Computed values

| formula | case | theory | remark | ¹⁷O quadrupole coupling C_Q (eQV_zz/h) [MHz] |
|---|---|---|---|---|
| amorphous InGaZnO4 (cooled at 3 K/ps) | O atom (bonded to 1 In, 1 Ga and 1 Zn; 3.19 Å from the defect) at interstitial H (charge +1; as a hydroxyl; nearest metals Zn at 2.5 Å, In at 2.6 Å, Ga at 2.9 Å, Zn at 2.9 Å and Zn at 3.1 Å) | LAK on r²SCAN geometries | such values missed their lab check; a learned potential made the glass; includes a lasting rearrangement of the glass | 3.87 |